Computed values

Within r²SCAN, V3NbRu2 in P4/mmm is found to have a ΔE_f of -0.24 eV atom⁻¹.
Within PBEsol, CdNaRbSe2 in No. 119 is found to have a ΔE_f of -0.91 eV atom⁻¹.
Within rigid-ion Morse (force field), ZrTiO4 (zirconium titanate) in No. 5 (+3% equibiaxial strain in (001)) (remark: doubtful) is found to have a strain-induced change in total energy of 27.50 meV atom⁻¹ and a mean in-plane stress (negative in compression) of 10.95 GPa.
Al2CuTi in No. 44 (lattice parameters set to CoCuAl2 values) was studied in HSEsol (remark: without LO-TO splitting), where its highest-frequency Γ mode without LO–TO splitting equals 528 cm-1.
SnAgTi in No. 216 (lattice parameters set to ScAgSn values) was studied in rev-vdW-DF2, where its electronic DOS in a window of about ±0.2 eV centered on the Fermi energy equals 1.488 states/eV per atom, its ⟨v_F⟩ equals 1.399 10⁵ m/s, its spin polarization near E_F equals 72.57 % and its maximum spin magnetic moment on a single atom equals 0.656 Bohr magnetons.
Zr2Si3C5 in No. 44 was studied in PBEsol, where its average volume per atom equals 11.4 A^3/atom.
Within LDA, Zn5GaAg in No. 123 (remark: doubtful) is found to have an electronic DOS in a window of about ±0.2 eV centered on the Fermi energy of 0.303 states/eV per atom.
Within WC, Fe7Mn in No. 225 is found to have an electronic DOS in a window of about ±0.2 eV centered on the Fermi energy of 1.112 states/eV per atom, a spin polarization near E_F of -59.04 % and a maximum spin magnetic moment on a single atom of 3.067 Bohr magnetons.